## TS3 structure for aqueous F⁻ cleavage of the Si-Ge bond of the SiGe cluster model Si(OH)2F-GeH3, 3 further explicit waters, etchant at 1 mol/L, associative path; at this point: H transfer
B3LYP-D4/C-PCM results
Si-Ge distance (bond to the leaving group): 4.119 Å
magnitude of the imaginary frequency: 1140 cm-1

## the second intermediate in the aqueous cleavage of the Si-Ge bond of Si(OH)2F-GeH3 (a cluster model of SiGe) by water, 3 further explicit waters, in pure water, associative path; at this point: with the bond broken and a new group on the center
B3LYP-D4/C-PCM results
Si-Ge distance (bond to the leaving group): 4.483 Å

## second saddle point on the path by which water cleaves the Si–Ge bond of the SiGe model compound SiH2(GeH3)-GeH3 in aqueous solution, 2 further explicit waters, in pure water, direct path with no adduct; at this point: 2 H transfers
B3LYP-D4/C-PCM results
Si-Ge distance (bond to the leaving group): 4.254 Å
magnitude of the imaginary frequency: 849 cm-1

## TS2 for Si–Ge cleavage in Si(OH)F2-GeH3 (SiGe cluster model) by F⁻ in water, 3 further explicit waters, etchant at 1 mol/L, associative path; at this point: Si-Ge breaks
B3LYP-D4/C-PCM results
Si-Ge distance (bond to the leaving group): 3.349 Å
magnitude of the imaginary frequency: 87 cm-1